DFT results

AlGaInAs3 (P3m1) by r2SCAN => length of lattice vector a 4.109 angstrom, c-axis lattice parameter 10.11 angstrom, crystallographic density D_x 4.901 g/cm3, mean nearest-neighbor separation 2.482 angstrom
ZrHfSi2O8 (I-4m2), at 10 gigapascals by PBEsol => length of lattice vector a 6.484 angstrom, c-axis lattice parameter 5.904 angstrom, crystallographic density D_x 6.073 g/cm3, mean nearest-neighbor separation 1.689 angstrom, shortest Hf–neighbor distance in the first coordination shell 2.071 angstrom, distance from hafnium to the furthest atom in its first coordination sphere 2.229 angstrom
InScY2N4 (R-3m), biaxial ε_∥ = +1%, (10-10) plane by PBE => length of lattice vector a 3.383 angstrom, c-axis lattice parameter 32.87 angstrom, crystallographic density D_x 5.973 g/cm3, mean nearest-neighbor separation 2.354 angstrom, shortest N–neighbor distance in the first coordination shell 2.327 angstrom, distance from nitrogen to the furthest atom in its first coordination sphere 2.440 angstrom
CuAu3Si4 (P2/m) by PBEsol (remark: doubtful) => length of lattice vector a 5.320 angstrom
Bi3As5O12 (P1) by PBE+D3(BJ) (remark: doubtful) => length of lattice vector a 4.559 angstrom, cell parameter along the b axis 5.277 angstrom, c-axis lattice parameter 13.65 angstrom
Si2CO6 (C2), under uniaxial strain of -1% in the [010] direction by PBE => length of lattice vector a 7.682 angstrom, cell parameter along the b axis 4.831 angstrom, c-axis lattice parameter 5.161 angstrom, crystallographic density D_x 2.847 g/cm3, mean nearest-neighbor separation 1.494 angstrom, shortest O–neighbor distance in the first coordination shell 1.395 angstrom
NiY3B4 (Immm) by PBE => length of lattice vector a 3.897 angstrom, cell parameter along the b axis 4.849 angstrom, c-axis lattice parameter 13.17 angstrom
SnHf2Se6 (Immm), at 1 gigapascals by PBE => length of lattice vector a 4.859 angstrom, cell parameter along the b axis 6.782 angstrom, c-axis lattice parameter 13.22 angstrom, crystallographic density D_x 7.237 g/cm3, mean nearest-neighbor separation 2.783 angstrom, shortest Se–neighbor distance in the first coordination shell 2.710 angstrom